Calculated properties

1. Ge2 Pb1 Sn3 Te6 (space group P3m1, No. 156): HSE calculated band gap 0.63 eV
2. FeAsSe (space group P21/c): HSE calculated band gap 1.14 eV [observed: band gap 0.6 eV (arsenopyrite type, ceramic, thermal gap, from resistivity at 600-900 K, resistivity vs temperature)]